DFT results

[rev-vdW-DF2] Nb grown pseudomorphically on Au(100) (remark: the same calculation in r2SCAN+rVV10 missed its lab check on wetting): energy change per atom on transferring metal from its unstrained bulk to monolayer 1 (negative when it wets) = 0.87 eV, formation energy of the first monolayer per unit area, from the bulk metal and the bare substrate = 1.64 J m⁻², energy per atom to bury the first monolayer beneath the top substrate layer = -1.29 eV